First-principles data

With rVV10, we obtain for TaSn3S5Se3 (#6) (on the lattice of VSn3S5Se3) (remark: without LO-TO splitting) a maximum zone-center phonon frequency (no LO-TO splitting) of 346 cm^-1.
Calculations on La2Cu2GeSn (#156) (on the lattice of Y2Cu2GeSn) with DFT-r2SCAN yield an average nearest-neighbour interatomic distance of 2.700 angstrom and an average of the 14 shortest interatomic distances from the La site of 3.196 angstrom.
With evGW@r²SCAN, we obtain for CaNa2SiSTe3 (#8) (on the lattice of CaAg2SiSTe3) a calculated electronic band gap of 3.60 eV.
With HSE06+D3(BJ), we obtain for Cu2Bi2O2SSe (P4mm) (-1.2% uniaxial strain along [001]) a volume of 15.7 A^3/atom.